DFT results

According to RPBE on r²SCAN geometries, solute Be atoms in titanium diboride [P6/mmm] (rich limits from the elemental reference phases or the onset of spontaneous vacancy formation, neglecting secondary compound phases) (remark: the same calculation in r2SCAN missed its lab check; may not be converged with the cell's size; this route is in doubt) has an activation energy for Ti-vacancy-mediated diffusion at equilibrium under Ti-rich conditions, referenced to the most stable site of 13.85 eV and a B-rich equilibrium activation enthalpy of diffusion via V_Ti, with its most stable site as the zero of energy of 6.34 eV.

At the RPBE on r²SCAN geometries level, solute Hf atoms in titanium nitride [Fm3̄m] (rich limits from the elemental reference phases or the onset of spontaneous vacancy formation, neglecting secondary compound phases) (remark: the same calculation in r2SCAN missed its lab check) shows an activation energy for Ti-vacancy-mediated diffusion at equilibrium under Ti-rich conditions, referenced to the most stable site of 6.00 eV and a N-rich equilibrium activation enthalpy of diffusion via V_Ti, with its most stable site as the zero of energy of 4.24 eV.